DFT results

Calculations on the (010) face of MgHg₂Te₃ in Cc, #9 (13.7-Å-thick slab) with PBEsol+D3(BJ) yield an electron affinity of 4.11 eV. With PBEsol+D3(BJ), we obtain for the (110) face of CsBeCl₃ in C2/m, #12 (20.9-Å-thick slab) an electron affinity of 1.15 eV. Calculations on the (112̄0) face of AgAuAl₂O₄ in P6̄m2, #187 (4.3-Å-thick slab) with mBEEF yield an electron affinity of 3.78 eV. Calculations on the (110) face of La₂Ni₂O₅ in P4₂/m, #84 (9.3-Å-thick slab) with HISS+SOC yield an electron affinity of 1.58 eV. With HISS, we obtain for an isolated sheet of CaPb₂O₂Cl₂ an electron affinity of 2.65 eV. Calculations on the (010) face of FeSbSe in P2₁/c, #14 (12.1-Å-thick slab) with PBEsol yield an electron affinity of 4.59 eV. With PBEsol, we obtain for the (100) face of Cs₄RuO₄ in I4/m, #87 (17.0-Å-thick slab) (remark: not the ground state) an electron affinity of 1.13 eV. Calculations on the (11-20) surface of Ga2Al2NP3 in R3m (3.7 Å film) with mBEEF yield an electron affinity of 3.49 eV. Calculations on a (010)-cut slab of Pb₃Sn₂Se₅ (parent-cubic {100} orientation, with a thickness of about 9 Å) with HSE06 yield an electron affinity of 3.51 eV. Calculations on the (100) face of KTlSe₂ in I4/mcm, #140 (12.0-Å-thick slab) with r²SCAN+D3(BJ)-ATM yield an electron affinity of 4.29 eV. With rVV10, we obtain for an isolated sheet of ZrTiI₄ in Cm, #8 (1-layer) an electron affinity of 4.02 eV. With HISS, we obtain for a neutral Pb-on-Cd antisite in a sheet of Pb3CdSSe3 (32-atom cell) (remark: doubtful) an electron affinity of 3.07 eV. Calculations on the (112̄0) face of CaMg₂AsSb in P3m1, #156 (13.5-Å-thick slab) with MS-PBEl yield an electron affinity of 2.83 eV. With PBEsol, we obtain for the (100) face of TaIrO₄ in C2/m, #12 (11.9-Å-thick slab) an electron affinity of 5.59 eV. Calculations on the (010) surface of In3AlN2As2 in Cm (5.5 Å film) with r²SCAN+rVV10 yield an electron affinity of 4.36 eV. Calculations on the (112̄0) face of CuCoS₂ in R3̄m, #166 (14.9-Å-thick slab) with HISS yield an electron affinity of 4.72 eV. With WC, we obtain for the (001) face of CdAs₂ in P4₁2₁2, #92 (10.3-Å-thick slab) an electron affinity of 3.41 eV. With PBEsol, we obtain for the (100) face of Ga₂Al₃Sb₅ in I4̄m2, #119 (8.7-Å-thick slab) an electron affinity of 4.13 eV. With PBEsol, we obtain for the (110) surface of chalcopyrite GaAlAs2 in I-42d (18.0 Å film) an electron affinity of 4.31 eV. Calculations on the (11-20) surface of KTlO2 in R-3m (5.2 Å film) with PBEsol yield an electron affinity of 3.17 eV. Calculations on the (100) face of InGa₂As₃ in C2, #5 (12.3-Å-thick slab) with HSE06 yield an electron affinity of 3.81 eV. With HSE06, we obtain for the (110) face of BaTiS₄ in C2/c, #15 (12.7-Å-thick slab) an electron affinity of 3.07 eV. Calculations on the (101̄1) face of Li₄BaBi₂ in R3̄m, #166 (12.4-Å-thick slab) with LDA yield an electron affinity of 2.61 eV. Calculations on the (100) face of Ruddlesden-Popper Ba₂SnO₄ (4.2-Å-thick slab) with r2SCAN yield an electron affinity of 1.73 eV. Calculations on an isolated sheet of TiP₂O₆F₂ in P3̄m1, #164 (3 layers thick) with LDA yield an electron affinity of 5.60 eV. With r²SCAN+D3(BJ), we obtain for the (112̄0) face of RbLiSnCl₆ in P312, #149 (13.0-Å-thick slab) an electron affinity of 4.93 eV. Calculations on a sheet of W2SnS5Te in Cm (2 layers) with rVV10 (remark: doubtful) yield an electron affinity of 5.70 eV. Calculations on an isolated sheet of In₆Ga₂TeSe₇ with HSE06 (remark: doubtful) yield an electron affinity of 3.99 eV. Calculations on the (010) face of SrLaAgSTe₂ in Cmcm, #63 (21.6-Å-thick slab) with HISS yield an electron affinity of 2.39 eV. With HSEsol, we obtain for the (100) face of Pb₂Cd₂SnSe₅ in R3̄m, #166 (10.7-Å-thick slab) an electron affinity of 4.15 eV. Calculations on the (110) face of Mg₂SeTe in P4/mmm, #123 (11.4-Å-thick slab) with mBEEF yield an electron affinity of 3.91 eV. Calculations on the (010) face of Sr₂ScBiO₆ in P2₁/c, #14 (11.6-Å-thick slab) with r²SCAN+D3(BJ)-ATM yield an electron affinity of 4.61 eV.